{"formula": "the gas-phase dissociation GaCl2(NH3) → GaCl(NH3) + Cl", "xc": "CCSD(T)//ωB97X-D3(BJ)", "remark": "not checked against measurements", "bond cleavage energy at 0 K [eV]": 2.53}
{"formula": "the gas-phase dissociation Sn(GeH3)Cl3 → SnCl3 + GeH3", "xc": "PBE0-D3(BJ)//ωB97X-D3(BJ)", "remark": "not checked against measurements", "bond cleavage energy at 0 K [eV]": 2.61}
{"formula": "reaction GeBr₂I₂(g) → GeBr₂I(g) + I(g)", "xc": "CCSD(T)//ωB97X-D3(BJ)", "remark": "not checked against measurements", "bond cleavage energy at 0 K [eV]": 2.35}
{"formula": "gas-phase dissociation WOF4(NHMe2) → WOF3(NHMe2) + F", "xc": "ωB97M-V//ωB97X-D3(BJ)", "remark": "not checked against measurements", "bond cleavage energy at 0 K [eV]": 4.88}
{"formula": "reaction SiI₂(g) → SiI(g) + I(g)", "xc": "CCSD(T)//ωB97X-D3(BJ)", "remark": "not checked against measurements", "bond cleavage energy at 0 K [eV]": 2.75}
{"formula": "reaction WF₂Cl₂(g) → WFCl₂(g) + F(g)", "xc": "B2GP-PLYP-D3(BJ)//ωB97X-D3(BJ)", "remark": "not checked against measurements", "bond cleavage energy at 0 K [eV]": 5.03}
{"formula": "gas-phase dissociation GeH(OMe)2 → Ge(OMe)2 + H", "xc": "ωB97M-V//ωB97X-D3(BJ)", "remark": "not checked against measurements", "bond cleavage energy at 0 K [eV]": 1.02}
{"formula": "loss of PH₃ from TaF₅(PH₃) to give TaF₅ in the gas phase", "xc": "B2GP-PLYP-D3(BJ)//ωB97X-D3(BJ)", "remark": "not checked against measurements", "bond cleavage energy at 0 K [eV]": 0.69}
{"formula": "gas-phase dissociation TaF4(SMe) → TaF3(SMe) + F", "xc": "B2GP-PLYP-D3(BJ)//ωB97X-D3(BJ)", "remark": "not checked against measurements", "bond cleavage energy at 0 K [eV]": 5.99}
{"formula": "gas-phase dissociation Zr(OEt)2 → Zr(OEt) + OEt", "xc": "B2GP-PLYP-D3(BJ)//ωB97X-D3(BJ)", "remark": "not checked against measurements; a ground state's spin is unsure; spin-contaminated; a structure keeps a stray imaginary mode", "bond cleavage energy at 0 K [eV]": 4.96}
{"formula": "gas-phase CuF homolysis to Cu and F", "xc": "PBE0-D3(BJ)//ωB97X-D3(BJ)", "remark": "not checked against measurements", "bond cleavage energy at 0 K [eV]": 3.93}
{"formula": "gas-phase dissociation GeMe3(SiH3) → GeMe3 + SiH3", "xc": "B2GP-PLYP-D3(BJ)//ωB97X-D3(BJ)", "remark": "not checked against measurements", "bond cleavage energy at 0 K [eV]": 3.16}
{"formula": "gas-phase dissociation SeEtF → SeEt + F", "xc": "r2SCAN-D4//ωB97X-D3(BJ)", "remark": "not checked against measurements", "bond cleavage energy at 0 K [eV]": 3.47}
{"formula": "reaction LaOBr(g) → LaO(g) + Br(g)", "xc": "ωB97M-V//ωB97X-D3(BJ)", "remark": "not checked against measurements", "bond cleavage energy at 0 K [eV]": 4.32}
{"formula": "reaction CF₃CHFCF₃(g) → CF₃CHFCF₂(g) + F(g)", "case": "parent molecule: 1,1,1,2,3,3,3-heptafluoropropane", "xc": "B2GP-PLYP-D3(BJ)//ωB97X-D3(BJ)", "remark": "not checked against measurements", "bond cleavage energy at 0 K [eV]": 5.18}
{"formula": "the gas-phase dissociation SiMe3(NC4H8) → SiMe3 + NC4H8", "case": "ligand: pyrrolidino", "xc": "CCSD(T)//ωB97X-D3(BJ)", "remark": "not checked against measurements", "bond cleavage energy at 0 K [eV]": 4.11}
{"formula": "reaction NiHBr(g) → NiH(g) + Br(g)", "xc": "r2SCAN-D4//ωB97X-D3(BJ)", "remark": "not checked against measurements", "bond cleavage energy at 0 K [eV]": 3.18}
{"formula": "gas-phase dissociation Te2 → Te + Te", "case": "parent molecule: ditellurium", "xc": "r2SCAN-D4//ωB97X-D3(BJ)", "remark": "not checked against measurements", "bond cleavage energy at 0 K [eV]": 2.61}
{"formula": "gas-phase dissociation SbH2(OMe) → SbH(OMe) + H", "xc": "r2SCAN-D4//ωB97X-D3(BJ)", "remark": "not checked against measurements", "bond cleavage energy at 0 K [eV]": 2.66}
{"formula": "gas-phase dissociation C3F8 → i-C3F7 + F", "case": "parent molecule: octafluoropropane", "xc": "r2SCAN-D4//ωB97X-D3(BJ)", "remark": "not checked against measurements", "bond cleavage energy at 0 K [eV]": 4.83}
{"formula": "loss of CO from FeBr₂(CO)₄ to give FeBr₂(CO)₃ in the gas phase", "xc": "PBE0-D3(BJ)//ωB97X-D3(BJ)", "remark": "not checked against measurements; a ground state's spin is unsure", "bond cleavage energy at 0 K [eV]": 0.97}
{"formula": "reaction SnCl₃(OCH₂CF₃)(g) → SnCl₂(OCH₂CF₃)(g) + Cl(g)", "xc": "ωB97M-V//ωB97X-D3(BJ)", "remark": "not checked against measurements", "bond cleavage energy at 0 K [eV]": 3.54}
{"formula": "gas-phase dissociation SiH3(NHMe) → SiH2(NHMe) + H", "xc": "r2SCAN-D4//ωB97X-D3(BJ)", "remark": "not checked against measurements", "bond cleavage energy at 0 K [eV]": 3.60}
{"formula": "reaction PO₂Br(g) → PO₂(g) + Br(g)", "xc": "B2GP-PLYP-D3(BJ)//ωB97X-D3(BJ)", "remark": "not checked against measurements", "bond cleavage energy at 0 K [eV]": 2.75}